Simulation summary

Neutral V_Cd (site 1 of 2) in ordered Cd0.6Zn0.4S (Imm2) (simulation box of 30 atoms) was studied in WC, where its calculated widest gap near the Fermi level equals 1.309 eV and its calculated gap between filled and empty levels equals 0.000 eV.
Se substituting for I (2-fold site) in Cs2CaI4 (I4/mmm) (1 in 20) was studied in DFT-HSE06 (remark: doubtful: the cells may be in different spin or electronic states, so their differences needn't come from the stated change), where its calculated widest gap near the Fermi level equals 2.508 eV and its calculated gap between filled and empty levels equals 1.544 eV.
Te_S (5-fold site) in ClMnS2Sb (Pnma) (1 out of 16) was studied in DFT-HSE06 (remark: not the ground state), where its calculated widest gap near the Fermi level equals 1.982 eV, its calculated gap between filled and empty levels equals 1.982 eV, its net spin moment of the cell equals 40 μB and its largest spin moment on one atom equals 4.574 μB.
CdGa4O7 (C2/c) was studied in evGW0@r²SCAN, where its calculated widest gap near the Fermi level equals 4.026 eV and its calculated gap between filled and empty levels equals 4.026 eV.